SiO2 (amorphous, free surface OH: 1.4 nm⁻²), etch step (*O)SiF3 + HF(g) → *OH + SiF4(g) (HF breaking the last Si-O back bond, with a neighbouring group of the surface as the proton's relay; once the site has reacted with 2 HF), at the Si that starts bonded to F at 1.56, F at 1.57, F at 1.58 and O at 1.59 Å, whose 1.59 Å bond breaks, 1.45 nm² cell | HSE06-D3(BJ)//r2SCAN+rVV10 with a ωB97M-V cluster correction (remark: r2SCAN+rVV10 missed its lab check on barriers; a lower path may exist; one patch of a glass that a learned potential made; one site of one small amorphous model; the surface is metastable, as it has a lower form) | activation energy Ea with respect to the adsorbed reactant state: 2.02 eV | energy of the transition state with respect to the infinitely separated reactants: 1.60 eV | backward activation energy Ea,b (adsorbed products as reference): 1.86 eV